{"formula": "lithium magnesium uranium sulfide Li2MgUS4", "sg": "P2/m, No. 10", "xc": "HSE", "computed minimum direct band gap [eV]": 2.21}